First-principles data

crystal  space group  system  functional  remark  peak relaxation-time-normalized power factor at 300 K [×10¹⁰ W/(m K² s)]  peak relaxation-time-normalized power factor at 600 K [×10¹⁰ W/(m K² s)]  peak relaxation-time-normalized power factor at 900 K [×10¹⁰ W/(m K² s)]
silinaite (NaLiSi2O5·2H2O)  -  conduction electrons  HSE06 with spin–orbit coupling  -  3.0  8.3  15
Sr2ScSbO6  P21/c  holes  r²SCAN with spin–orbit coupling  -  29  45  50
Bi2O2Se  C2/c  electrons  HSE06 with spin–orbit coupling  -  5.6  15  25
Bi2MoO6  Pca2_1, No. 29  conduction electrons  r²SCAN with spin–orbit coupling  -  7.4  15  19
C5H8LiNO4  P1, No. 1  p-type carriers  r²SCAN with spin–orbit coupling  The holes are so heavy that they may hop rather than move in bands, which the calculation assumes  8.0  8.0  7.3
SmBi2O4I  P4/mmm, No. 123  p-type carriers  r²SCAN with spin–orbit coupling  -  17  33  49
BaGeB2S6  P1, No. 1  conduction electrons  r²SCAN with spin–orbit coupling  -  12  22  25
Sn3As4  P-43m, No. 215  conduction electrons  r²SCAN with spin–orbit coupling  The undoped crystal's own electrons and holes change the coefficient by 10 μV/K or more up to 10¹⁸ per cm³ at 900 K, and the second set's often at heavier doping and lower temperature too. Those values hang on the gap, and on giving electrons and holes the same relaxation time. r2SCAN usually makes a gap too narrow. HSE06 gives these bands a gap of 1.09 eV  9.2  33  66
KNaS  Pnma, No. 62  p-type carriers  r²SCAN with spin–orbit coupling  -  9.5  19  23
cotunnite-type BaH2  -  conduction electrons  HSE06 with spin–orbit coupling  -  13  36  60
CsBO2  R-3c, No. 167  conduction electrons  r²SCAN with spin–orbit coupling  -  3.1  8.4  15
Ba2VO2F5  P-1, No. 2  conduction electrons  HSE06 with spin–orbit coupling  The electrons are so heavy that they may hop rather than move in bands, which the calculation assumes  1.7  1.1  0.95
Zn(NH3)2Se4  P21  holes  HSE06 with spin–orbit coupling  -  11  20  21
NaMgF3  Pnma, No. 62  p-type carriers  HSE06 with spin–orbit coupling  The holes are so heavy that they may hop rather than move in bands, which the calculation assumes  16  16  16
CaZn2F6  P-31m  electrons  r²SCAN with spin–orbit coupling  -  3.1  8.6  16
BaAgInSe3  P2_1/m, No. 11  conduction electrons  HSE06 with spin–orbit coupling  -  3.0  13  22